Simulation summary

PBE run on MoRu (P-6m2), neutral Ru vacancy, 36-atom cell, Mo-rich finished: defect formation energy = 2.87 eV
PBE run on monoclinic Cu5Mn(001) surface (P2/m), 6.3 Å thick film finished: magnetic moment = 0.65 μB/atom
PBE run on PtSe4Zr, two-dimensional crystal finished: a-axis lattice constant = 6.497 Å, lattice parameter b = 7.215 Å, mean NN distance = 2.574 Å, thickness excluding van der Waals radii = 3.343 Å, average bond length from Zr to its 6 closest atoms = 2.692 Å
PBE run on Hf2CSn MAX phase (P63/mmc), neutral C vacancy, 32-atom cell finished: electronic density of states near the Fermi level (within about 0.4 eV) = 0.435 states/eV per atom